With PBEsol+DMFT, we obtain for a neutral Pd vacancy in PdGaO2 (space group P63/mmc) (32-atom cell) a max. long-lived d moment (PM state) of 0.129 Bohr magnetons and a maximum equal-time d-shell moment of 0.935 Bohr magnetons.
Calculations on Ti4WRu3 (space group P4/mmm) with PBEsol+DMFT yield a max. long-lived d moment (PM state) of 0.049 Bohr magnetons and a maximum equal-time d-shell moment of 1.579 Bohr magnetons.
Calculations on a neutral Sb vacancy in Ti6CoSb2 (space group P-62m) (27-atom cell) with PBEsol+DMFT yield a max. long-lived d moment (PM state) of 0.279 Bohr magnetons and a maximum equal-time d-shell moment of 1.711 Bohr magnetons.
With PBEsol+DMFT, we obtain for pyrite-type PdN2 (space group Pa-3) a max. long-lived d moment (PM state) of 0.000 Bohr magnetons and a maximum equal-time d-shell moment of 0.927 Bohr magnetons.
Calculations on Mg substituting for Ti in Ti6PdSb (space group Pm-3) (16.7% Mg) with PBEsol+DMFT yield a max. long-lived d moment (PM state) of 0.299 Bohr magnetons and a maximum equal-time d-shell moment of 1.720 Bohr magnetons.
Calculations on a free-standing 2D crystal of Ti3VTe8 (space group R-3m) (2 layers) with PBEsol+DMFT yield a max. long-lived d moment (PM state) of 1.713 Bohr magnetons, a maximum equal-time d-shell moment of 2.399 Bohr magnetons and a quasiparticle mass enhancement of 2.388.
Calculations on a neutral Al-on-Co antisite in Co2AlGe (space group Fm-3m) (32-atom cell) with PBEsol+DMFT yield a max. long-lived d moment (PM state) of 0.338 Bohr magnetons and a maximum equal-time d-shell moment of 1.339 Bohr magnetons.
With PBEsol+DMFT, we obtain for V3Al (space group Pm-3n) a max. long-lived d moment (PM state) of 0.480 Bohr magnetons and a maximum equal-time d-shell moment of 1.946 Bohr magnetons.
Calculations on the (001) surface of LaFeSi2 (space group Cmcm) (4.0 Å film) with PBEsol+DMFT yield a max. long-lived d moment (PM state) of 1.322 Bohr magnetons, a maximum equal-time d-shell moment of 2.078 Bohr magnetons and a quasiparticle mass enhancement of 2.646.
With PBEsol+DMFT, we obtain for an As substitutional on Co in Co2AlSi2 (space group P-3m1) (8.33% As) a max. long-lived d moment (PM state) of 0.081 Bohr magnetons and a maximum equal-time d-shell moment of 1.299 Bohr magnetons.
With PBEsol+DMFT, we obtain for a Ge substitutional on Mn (next to 3 F and 3 S) in LiMn3S4F2 (space group P-3m1) (1 in 9) a max. long-lived d moment (PM state) of 4.648 Bohr magnetons and a maximum equal-time d-shell moment of 4.683 Bohr magnetons.
Calculations on a Zn substitutional on Al in Fe5Al (space group P4/mmm) (1 in 4) with PBEsol+DMFT yield a max. long-lived d moment (PM state) of 1.923 Bohr magnetons and a maximum equal-time d-shell moment of 2.392 Bohr magnetons.
Calculations on V2CoAl (space group I4/mmm) with PBEsol+DMFT yield a max. long-lived d moment (PM state) of 0.324 Bohr magnetons and a maximum equal-time d-shell moment of 1.907 Bohr magnetons.
With PBEsol+DMFT, we obtain for Y4FeGe8 (space group Pmm2) a max. long-lived d moment (PM state) of 0.979 Bohr magnetons and a maximum equal-time d-shell moment of 1.924 Bohr magnetons.
With PBEsol+DMFT, we obtain for Pb substituting for Cr in CrAsO4 (space group Pnma) (1 in 8) a max. long-lived d moment (PM state) of 2.956 Bohr magnetons and a maximum equal-time d-shell moment of 3.084 Bohr magnetons.
With PBEsol+DMFT, we obtain for the (110) face of MnFe3 (space group P4/mmm) (5.9 Å film) a max. long-lived d moment (PM state) of 2.890 Bohr magnetons and a maximum equal-time d-shell moment of 3.254 Bohr magnetons.
With PBEsol+DMFT, we obtain for the (10-10) face of BaRh2In (space group P63/mmc) (8.0 Å film) a max. long-lived d moment (PM state) of 0.136 Bohr magnetons, a maximum equal-time d-shell moment of 1.153 Bohr magnetons and a quasiparticle mass enhancement of 1.197.
Calculations on a Fe substitutional on Mn in MnNi3 (space group P63/mmc) (1 in 6) with PBEsol+DMFT yield a max. long-lived d moment (PM state) of 3.474 Bohr magnetons and a maximum equal-time d-shell moment of 3.650 Bohr magnetons.
Calculations on Li2MnTeO6 (space group R3) with PBEsol+DMFT yield a max. long-lived d moment (PM state) of 2.955 Bohr magnetons and a maximum equal-time d-shell moment of 3.156 Bohr magnetons.
Calculations on the neutral In vacancy in Ti3InN2 (space group P63/mmc) (48-atom cell) with PBEsol+DMFT yield a max. long-lived d moment (PM state) of 0.174 Bohr magnetons and a maximum equal-time d-shell moment of 1.536 Bohr magnetons.
With PBEsol+DMFT, we obtain for cubic titanium trialuminide a max. long-lived d moment (PM state) of 0.157 Bohr magnetons, a maximum equal-time d-shell moment of 1.655 Bohr magnetons and a quasiparticle mass enhancement of 1.129.
With PBEsol+DMFT, we obtain for the (110) face of MoMn2Al (space group P4/mmm) (6.2 Å film) a max. long-lived d moment (PM state) of 1.733 Bohr magnetons, a maximum equal-time d-shell moment of 2.580 Bohr magnetons and a quasiparticle mass enhancement of 2.943.
Calculations on the neutral Se vacancy in Rb2FeSe2O6 (space group R-3m) (44-atom cell) with PBEsol+DMFT yield a max. long-lived d moment (PM state) of 4.799 Bohr magnetons and a maximum equal-time d-shell moment of 4.819 Bohr magnetons.
With PBEsol+DMFT, we obtain for the (110) surface of Hf2VZn (space group P4/mmm) (11.6 Å film) a max. long-lived d moment (PM state) of 1.131 Bohr magnetons, a maximum equal-time d-shell moment of 2.226 Bohr magnetons and a quasiparticle mass enhancement of 1.478.
With PBEsol+DMFT, we obtain for the (100) face of BaNd2CoO5 (space group Immm) (3.7 Å film) a max. long-lived d moment (PM state) of 2.860 Bohr magnetons and a maximum equal-time d-shell moment of 2.894 Bohr magnetons.
With PBEsol+DMFT, we obtain for ZrRuIrAl (space group F-43m) a max. long-lived d moment (PM state) of 0.037 Bohr magnetons and a maximum equal-time d-shell moment of 1.418 Bohr magnetons.
With PBEsol+DMFT, we obtain for Ni5SnSe2 (space group Fmmm) a max. long-lived d moment (PM state) of 0.103 Bohr magnetons, a maximum equal-time d-shell moment of 1.020 Bohr magnetons and a quasiparticle mass enhancement of 1.426.
With PBEsol+DMFT, we obtain for the neutral Ca vacancy in Ca2Pd2Cu4P5 (space group I4/mmm) (26-atom cell) a max. long-lived d moment (PM state) of 0.025 Bohr magnetons and a maximum equal-time d-shell moment of 0.725 Bohr magnetons.
With PBEsol+DMFT, we obtain for MnAgIn2SeS3 (space group Cm) a max. long-lived d moment (PM state) of 4.126 Bohr magnetons and a maximum equal-time d-shell moment of 4.193 Bohr magnetons.
With PBEsol+DMFT, we obtain for Ru2Co4PtGeSi4 (space group I4mm) a max. long-lived d moment (PM state) of 0.358 Bohr magnetons, a maximum equal-time d-shell moment of 1.430 Bohr magnetons and a quasiparticle mass enhancement of 1.445.
With PBEsol+DMFT, we obtain for the (110) surface of Hf2CrRh (space group P4/mmm) (9.0 Å film) a max. long-lived d moment (PM state) of 3.375 Bohr magnetons and a maximum equal-time d-shell moment of 3.647 Bohr magnetons.
Calculations on a Mo substitutional on Ge (5-fold site) in Ru2Ge3 (space group P-4c2) (8.33% Mo) with PBEsol+DMFT yield a max. long-lived d moment (PM state) of 0.769 Bohr magnetons and a maximum equal-time d-shell moment of 1.905 Bohr magnetons.